First-principles data

SiO2(101) (α-cristobalite, 4.9 single silanols/nm²), band of the Si-O stretch of OH bonded to Mo and Si (one mode per cell) at the reacting site after the step O-MoOCl3* + H → O-MoOCl2* + HCl (earlier: MoOCl4 binds at O-H and loses Cl as HCl), slab model with a cell area of 1.6 nm²; rev-vdW-DF2 (remark: the product may have lower forms); average length of the bonds undergoing the stretching vibration 1.684 angstrom